DFT results

Within PET-OMat-S (machine-learned potential), the (110) facet of Sc$_{3}$Au$_{2}$Cu (P4/mmm) (9.4 Å thick layer) is found to have a surface formation energy of 1.09 J/m2.
Within HISS, the (11$\bar{2}$0) facet of Ti$_{4}$InGeC$_{2}$ (P$\bar{6}$m2) (7.7 Å thick layer) (remark: doubtful: it includes the strain energy of another functional's geometry) is found to have a surface formation energy of 2.47 J/m2.
Within PET-OMAD-S (machine-learned potential), the (010) facet of AuAsTe (Cm) (6.0 Å thick layer) is found to have a surface formation energy of 0.43 J/m2.
The (010) facet of double perovskite In$_{2}$MnNiO$_{6}$ (5.3 Å thick layer) was studied in SevenNet-0 (machine-learned potential), where its surface formation energy equals 0.99 J/m2.
The (110) surface of CaMgLa2 (P4mm) (7.8 Å film) was studied in MACE-MPA-0 (machine-learned potential), where its surface formation energy equals 0.59 J/m2.
Within HSE, the (100) facet of VAu (P2$_{1}$/m) (10.9 Å thick layer) (remark: doubtful: it includes the strain energy of another functional's geometry) is found to have a surface formation energy of 1.35 J/m2.
The (010) facet of Sr$_{2}$Ni$_{2}$As$_{2}$N (C2/m) (5.9 Å thick layer) was studied in HSEsol (remark: doubtful: it includes the strain energy of another functional's geometry), where its surface formation energy equals 1.07 J/m2.
Within SG4, the (11$\bar{2}$0) facet of PtNi$_{3}$Al$_{6}$ (P3m1) (8.1 Å thick layer) (remark: doubtful: it includes the strain energy of another functional's geometry) is found to have a surface formation energy of 1.87 J/m2.
Within r²SCAN, the (110) surface of Ta5W (P4/mmm) (9.2 Å film) is found to have a surface formation energy of 2.67 J/m2.
Within HSE, the (110) facet of CsHSe (P2$_{1}$/m) (10.8 Å thick layer) is found to have a surface formation energy of 0.07 J/m2.
The (001) facet of SrPdIn (Pnma) (4.2 Å thick layer) was studied in PET-OMat-S (machine-learned potential), where its surface formation energy equals 0.62 J/m2.
Within SCAN, the (11$\bar{2}$0) facet of NaBeP (P$\bar{6}$m2) (3.7 Å thick layer) (remark: doubtful: it includes the strain energy of another functional's geometry) is found to have a surface formation energy of 0.90 J/m2.
The (100) facet of HfTi$_{2}$C (Cmmm) (9.2 Å thick layer) was studied in mBEEF (remark: doubtful: it includes the strain energy of another functional's geometry), where its surface formation energy equals 1.84 J/m2.
Within GGA-PBEsol, the (11$\bar{2}$0) facet of Fe$_{3}$CoNi$_{3}$ (R3m) (3.7 Å thick layer) is found to have a surface formation energy of 2.67 J/m2.
The (100) surface of La4Cu2O (I4/mmm) (12.3 Å film) was studied in BLYP (remark: doubtful: it includes the strain energy of another functional's geometry), where its surface formation energy equals 0.76 J/m2.
The (010) surface of CaLa2Pt2PdSn3 (Amm2) (13.1 Å film) was studied in vdW-DF2 (remark: doubtful: it includes the strain energy of another functional's geometry), where its surface formation energy equals 0.77 J/m2.
Within HSE, the (100) facet of ordered Mg$_{0.5}$Zn$_{0.5}$Se (Pmn2$_{1}$) (10.2 Å thick layer) is found to have a surface formation energy of 0.42 J/m2.
The (11$\bar{2}$0) facet of KRhTe$_{2}$ (R3m) (8.2 Å thick layer) was studied in SevenNet-l3i5 (machine-learned potential), where its surface formation energy equals 0.35 J/m2.
The (100) surface of RbLiWO4 (I-4) (11.5 Å film) was studied in r²SCAN, where its surface formation energy equals 0.31 J/m2.
Within r²SCAN, the (010) facet of HfCo$_{6}$Zn$_{5}$ (Cmmm) (6.1 Å thick layer) (remark: doubtful: it includes the strain energy of another functional's geometry) is found to have a surface formation energy of 1.72 J/m2.
The (11$\bar{2}$0) facet of CdAlSbS (R3m) (8.5 Å thick layer) was studied in r2SCAN+SOC (remark: doubtful: it includes the strain energy of another functional's geometry), where its surface formation energy equals 0.47 J/m2.
Within PET-OMAD-S (machine-learned potential), the (11$\bar{2}$0) facet of GaAl$_{2}$N$_{2}$P (P3m1) (6.7 Å thick layer) is found to have a surface formation energy of 0.93 J/m2.
The (10$\bar{1}$0) facet of Zr$_{3}$RuZn$_{2}$ (P$\bar{3}$m1) (4.0 Å thick layer) was studied in r2SCAN+SOC (remark: doubtful: it includes the strain energy of another functional's geometry), where its surface formation energy equals 1.87 J/m2.
Within HSE, the (11$\bar{2}$0) facet of Mn$_{2}$ZnC (R3m) (5.6 Å thick layer) (remark: doubtful: it includes the strain energy of another functional's geometry) is found to have a surface formation energy of 1.78 J/m2.
Within GGA-PBEsol, the (110) facet of SrLa$_{4}$Se$_{5}$ (I4/mmm) (12.1 Å thick layer) is found to have a surface formation energy of 0.57 J/m2.
Within HSE, the (100) surface plane of orthorhombic S1 Se1 Te1 Zn3 (Imm2, No. 44) (10.1 Å thick layer) is found to have a surface formation energy of 0.31 J/m2.
Within SevenNet-l3i5 (machine-learned potential), the (010) facet of MnVSb$_{2}$O$_{8}$ (Cmmm) (9.8 Å thick layer) is found to have a surface formation energy of 0.46 J/m2.
The (11$\bar{2}$0) facet of BaSrPt (P3m1) (11.0 Å thick layer) was studied in r²SCAN, where its surface formation energy equals 0.56 J/m2.
The (11$\bar{2}$0) facet of Cs$_{2}$SnHgBr$_{6}$ (R$\bar{3}$) (12.0 Å thick layer) was studied in HSE, where its surface formation energy equals 0.05 J/m2.
The (010) facet of cotunnite-type europium(II) chloride (6.6 Å thick layer) was studied in vdW-DF2 (remark: doubtful: it includes the strain energy of another functional's geometry), where its surface formation energy equals 0.32 J/m2.
Within HSE, the (110) facet of HfTi$_{2}$C$_{2}$N (I4mm) (6.6 Å thick layer) (remark: doubtful: it includes the strain energy of another functional's geometry) is found to have a surface formation energy of 1.51 J/m2.
Within HSE12, the (11-20) surface of CoAg (P3m1) (6.7 Å film) (remark: doubtful: it includes the strain energy of another functional's geometry) is found to have a surface formation energy of 1.10 J/m2.